[r2SCAN] MgPtGe in F4̄3m: average volume per atom = 18.4 Å3/atom
[G₀W₀@PBEsol] Cu₆AgAu₆ in I4/mmm, start: PBEsol: electron λ_inel (5 eV, G₀W₀ on PBEsol) = 3.4 nm